DFT results

r2SCAN on r2SCAN+rVV10 geometries run on clean Mo(110), C atom (bonded to 3 H and N; one of 6 alike) of intact adsorbed ZrCp(NMe2)3, coverage 0.89 per nm² finished: Bader effective charge of carbon in the ground state = 0.29 e, final-state Bader charge of C, including the core-hole charge = -0.81 e, adsorbate Bader electron gain in the core-hole state (overstates charge transfer) = 0.62, peak-to-peak variation of the initial-state carbon 1s shift among like atoms = 0.35 eV
HSE06-D3(BJ)//r2SCAN+rVV10 run on aminated m-HfO2(001) with 3.8 bridging NH2/nm² and 3.8 bridging OH/nm², reaction aniline → NHPh* + H* (by N-H scission), 1.06 nm² cell (remark: not checked against measurements; the slab has a lower form) finished: energy of the adsorbed products relative to the separated reactants = -0.53 eV
HSE06 on r2SCAN+rVV10 geometries run on 5-layer stack of BN in Ab Ba Cb Bc Cb stacking, sites lettered from the bottom, anions in capitals (remark: not checked against measurements) finished: E_CBM(M) − E_vac (top side) = -1.098 eV, fraction of the CBM state localized on layer 1 from the bottom = 23 %, fraction of the CBM state localized on layer 2 from the bottom = 38 %, fraction of the CBM state localized on layer 3 from the bottom = 26 %, fraction of the CBM state localized on layer 4 from the bottom = 11 %, fraction of the CBM state localized on layer 5 from the bottom = 2 %
r2SCAN+rVV10 run on clean Ru(0001), band of the symmetric Si-C stretch of CH3 bonded to Ru and Si (mixed with the skeletal bend at Ru bonded to C, 9 Ru and Si; one mode per cell) at the reacting site before the step Cl* + SiMe3* → SiMe3Cl (earlier: SiMe3Cl dissociates at its bond to Cl), 1.0 nm² cell (remark: such values missed their lab check in r2SCAN+rVV10) finished: harm. freq. = 577 cm^-1, harmonic vibrational frequency upon H-to-D isotopic substitution = 539 cm^-1